orthorhombic SiSr2 was studied in r2SCAN shifted to the HSE06 gap, where its theoretical energy difference ΔE (absorption onset minus band gap) equals 0.03 eV, its lowest photon energy with direct absorption coefficient α_dir ≥ 10 μm⁻¹ equals 1.64 eV, its direct absorption coefficient at 589 nm equals 51 per μm and its ideal solar cell efficiency for a 0.5 μm thick absorber with direct absorption only equals 25.1 %.